DFT results

compound; symmetry; system; method; remark; isotropic ³¹P hyperfine coupling a [MHz]; axial ³¹P hyperfine coupling b (A∥ = a + 2b) [MHz]
zinc-blende GaP; F-43m; Te on P's site next to a vacancy of Ga, charge -1, spin 1/2, about Cs symmetry, nucleus: P with 4 Ga at 2.36 to 2.38 Å, 3.79 Å from the atom with the most spin; DFT-HSE06; the isotropic part lacks core polarization; 41.9; 15.6